DFT results

* Al3P2Sb (space group P3m1, No. 156): MACE-MPA-0 (machine-learned potential) energy of formation -0.4 eV/atom
* Ca3Zn2CdS3Se3 (space group P31m, No. 157): PET-OMAD-S (machine-learned potential) energy of formation -1.2 eV/atom
* TaMnIrAl (space group F-43m, No. 216): SevenNet-0 (machine-learned potential) energy of formation -0.6 eV/atom
* GeSiCSn (space group P3m1, No. 156): MS2 (remark: doubtful: it includes the strain energy of another functional's geometry) energy of formation 0.5 eV/atom
* ScPb3B3 (space group R3m): DFT-PBE (remark: doubtful: it includes the strain energy of another functional's geometry) energy of formation 0.7 eV/atom
* MoPtNi (space group Imm2, No. 44): DFT (LDA) energy of formation -0.3 eV/atom
* α-quartz SiO2 (space group P3_221, No. 154): PBE+D3 energy of formation -2.8 eV/atom; vs lab value: formation enthalpy = -910.86 kJ/mol (trigonal, 298 K)
* CoAuTl3 (space group P3m1, No. 156): DFT (LDA) energy of formation 0.3 eV/atom